{"compound": "Sn1 Ti3", "space_group": "#221", "system": "Ge incorporated on the Sn sublattice, 1 in 8", "method": "r²SCAN", "a-axis lattice constant [Å]": 4.135, "average distance from the impurity site to the 12 nearest atoms [Å]": 2.845, "volumetric strain based on volume per atom [%]": -1.419}
{"compound": "ordered Mg₀.₅Cd₀.₅S", "space_group": "#26", "system": "neutral Mg on the Cd site, 32-atom cell, from the pure elements", "method": "GGA-PBEsol", "formation enthalpy [eV]": -1.56}
{"compound": "calcium digermanide", "system": "(11-20) film, about 10 Å thick", "method": "r²SCAN", "E_vac − E_F [eV]": 3.75}
{"compound": "SrPt2GaAl", "space_group": "I-4m2", "system": "Co substituting for Pt, 1 in 10", "method": "SevenNet-l3i5 (machine-learned potential)", "substitution energy [eV]": 1.85}